Calculated properties

rutile VO2(100) surface, 6.8 Å slab; DFT (LDA); work function φ: 5.82 eV; vs experiment: VO2 (P21/c): work function 4.81 eV
RuCoSi2(100) surface in #4, 4.6 Å slab; DFT (LDA) (remark: doubtful); work function φ: 4.75 eV
alpha-Ti(10-10) surface in #194, 20.1 Å slab; DFT-PBEsol; work function φ: 3.97 eV; vs experiment: Ti (P63/mmc): work function 4.33 eV (clean surface in vacuum)
ordered W0.5Mo0.5Te2, isolated sheet; optB88-vdW; work function φ: 4.05 eV
YP(001) surface in #225, 5.6 Å slab; DFT-PBE; work function φ: 3.77 eV
CoNiSi4 in Pmmn, (100) surface, 7.5 Å film; DFT-PBEsol; work function φ: 5.06 eV
Nb in Im-3m, (001) surface, 4.9 Å film; MS2; work function φ: 3.72 eV; vs experiment: work function 4.02 eV (bcc, single crystal, (001) face)
In2Al5 in R-3m, (11-20) surface, 4.6 Å film; optB88-vdW; work function φ: 4.07 eV